With r2SCAN+rVV10, we obtain for a shorted capacitor of polar (Pca21) Hf0.5Zr0.5O2 (001) between W(111) electrodes (8 cation planes thick, ordered alloy, bcc W strained to fit the film, abrupt single-domain model, polarization counted from cubic fluorite, at the interface that the polarization points toward) (remark: not checked against measurements; the electrode is strained by up to 6.7%; the film reconstructed here) an interfacial O–W contact density (O in the film, W in the electrode) of 7.6 per nm², a length of the shortest contact between oxygen in the film and tungsten in the electrode of 1.97 angstrom, an avg. contact length, film O to electrode W of 2.11 angstrom, an interfacial Zr–W contact density (Zr in the film, W in the electrode) of 16.4 per nm², a length of the shortest contact between zirconium in the film and tungsten in the electrode of 2.89 angstrom and an avg. contact length, film Zr to electrode W of 3.36 angstrom. Calculations on the short-circuited W(110)/Pca2_1-HfO2(001)/W(110) heterostructure (4 cation planes thick, bcc W strained to fit the film, abrupt single-domain model, polarization counted from cubic fluorite, at the interface that the polarization points toward) with r2SCAN+rVV10 (remark: not checked against measurements) yield an interfacial O–W contact density (O in the film, W in the electrode) of 8.9 per nm², a length of the shortest contact between oxygen in the film and tungsten in the electrode of 2.02 angstrom, an avg. contact length, film O to electrode W of 2.11 angstrom, an interfacial Hf–W contact density (Hf in the film, W in the electrode) of 30.6 per nm², a length of the shortest contact between hafnium in the film and tungsten in the electrode of 2.81 angstrom and an avg. contact length, film Hf to electrode W of 3.26 angstrom. Calculations on a shorted capacitor of polar (Pca21) HfO2 (111) between N-ended WN(0001) electrodes (6 cation planes thick, NiAs-type WN strained to fit the film, abrupt single-domain model, polarization counted from cubic fluorite, at the interface that the polarization points away from) with r2SCAN+rVV10 (remark: not checked against measurements; the electrode is strained by up to 5.0%; an electrode reconstructed) yield an interfacial O–W contact density (O in the film, W in the electrode) of 4.5 per nm², a length of the shortest contact between oxygen in the film and tungsten in the electrode of 2.00 angstrom, an avg. contact length, film O to electrode W of 2.02 angstrom, an interfacial Hf–W contact density (Hf in the film, W in the electrode) of 6.7 per nm², a length of the shortest contact between hafnium in the film and tungsten in the electrode of 3.08 angstrom and an avg. contact length, film Hf to electrode W of 3.58 angstrom. Calculations on an orthorhombic (Pca2_1) ZrO2(001) ferroelectric capacitor with W-terminated WN(0001) electrodes at zero bias (8 cation planes thick, NiAs-type WN strained to fit the film, abrupt single-domain model, polarization counted from cubic fluorite, at the interface that the polarization points toward) with r2SCAN+rVV10 (remark: not checked against measurements; the electrode is strained by up to 6.8%) yield an interfacial O–W contact density (O in the film, W in the electrode) of 7.5 per nm², a length of the shortest contact between oxygen in the film and tungsten in the electrode of 2.03 angstrom, an avg. contact length, film O to electrode W of 2.04 angstrom, an interfacial Zr–W contact density (Zr in the film, W in the electrode) of 37.5 per nm², a length of the shortest contact between zirconium in the film and tungsten in the electrode of 2.90 angstrom and an avg. contact length, film Zr to electrode W of 3.43 angstrom.